compound & symmetry & method & τ$_e$ at 2 eV (G₀W₀, PBEsol starting point) [fs] & electron inelastic mean free path at 2 eV (G0W0 on top of PBEsol) [nm] & electron inelastic mean free path at 5 eV (G0W0 on top of PBEsol) [nm] & τ$_h$ at 2 eV (G₀W₀, PBEsol starting point) [fs] & hole IMFP at 2 eV from PBEsol-based G0W0 [nm] & ratio of majority-spin to minority-spin electron inelastic mean free paths at 2 eV (G0W0 on PBEsol) \\
\hline
hexagonal Fe$_3$Sn & - & G₀W₀@PBEsol & 2.5 & 0.9 & 1.0 & 3.3 & 0.4 & 11.4 \\
C1b MnCoSb & - & G₀W₀@PBEsol & 4.2 & 1.6 & 1.2 & 2.5 & 0.3 & 2.9 \\
Fe$_7$Ge & Fm$\bar{3}$m, cubic & G₀W₀@PBEsol & 2.4 & 0.7 & 1.0 & 2.5 & 0.4 & 15.8 \\
Nb$_3$Fe$_{20}$B$_6$ & Fm$\bar{3}$m, cubic & G₀W₀@PBEsol & 3.8 & 0.5 & 0.5 & 3.2 & 0.3 & 5.6 \\
bcc Fe & Im-3m & G₀W₀@PBEsol & 4.2 & 1.3 & 1.2 & 2.7 & 0.8 & 10.4 \\